Simulation summary

Sn19Mn18Sc3 (space group P6/mmm) by r²SCAN -> G 33 GPa, E-modulus 82 GPa
LiCa2YO4 (space group I41/amd) by r²SCAN -> total magnetic moment per atom 0.00 μB per atom
GaTiSb (space group P4/nmm) by r²SCAN (remark: the magnetic order is undecided) -> total magnetic moment per atom 0.00 μB per atom
BeSr2As2 (space group P42/mcm) by r2SCAN+rVV10 -> V/N 24.9 Å3/atom
Ir3Ga2Se4 (space group P21/c) by r²SCAN -> density ρ 10.38 g/cm3, E_compound − E_competing phases 29 meV/atom, cohesion energy 4.57 eV per atom
Cu3Ir2 (space group R-3m), (0001) surface, slab: large by RPBE -> RPBE adsorption energy of O 0.76 eV, *CO adsorption energy ΔE from RPBE -0.77 eV, RPBE adsorption energy difference ΔE_O − ΔE_CO 1.52 eV
Sc3YO6 (space group P21/m) by r²SCAN -> V/N 11.5 Å3/atom
GaIr2 (space group P4/mmm), (102) surface by r²SCAN -> specific surface energy 1.73 J m⁻²
NbInO3 (space group R3m) by r2SCAN+rVV10 -> V/N 13.5 Å3/atom
LuLaTeO6 (space group P212121) by r²SCAN -> bulk modulus B 136 GPa
YNi3P3 (space group I4/mmm) by r²SCAN -> density ρ 5.86 g/cm3, E_compound − E_competing phases 47 meV/atom, cohesion energy 4.90 eV per atom, DOS(EF) 0.49 per eV per atom
Cr2AlY2F15 (space group R-3) by r²SCAN -> bulk modulus B 19 GPa